Computed values

crystal & space group & method & E_hull [meV/atom] & cohesive energy of the solid [eV atom⁻¹] & crystal density [g cm⁻³] \\
\hline
Ba6RhN2Cl3 & C2/m & r²SCAN+rVV10 & 0.0 & 4.26 & 5.09 \\